Calculated properties

r²SCAN predicts that the Si vacancy-3H complex in the near-interface region of SiO2 on strained Si0.75Ge0.25(001) matched to Si (z = 3.5 Å into Si0.75Ge0.25, with z = 0 at interface 1) (remark: one site in one model; a nearby site is lower; a lower state of another sort isn't counted; includes a wider rearrangement of the stack; not checked against measurements) has a passivation energy gain relative to 3 free H atoms (positive = bound), for charge 0 both with and without the added atoms of 9.13 eV, a passivation energy gain relative to 3 free H atoms (positive = bound), for charge -1 both with and without the added atoms of 9.02 eV, an energy to remove 3 H atoms to the free-atom limit, Fermi level at the top of the Si0.75Ge0.25 valence band of 9.13 eV and an E_b relative to 3 isolated H atoms (E_b > 0 if bound), E_F at midgap of Si0.75Ge0.25 of 9.08 eV.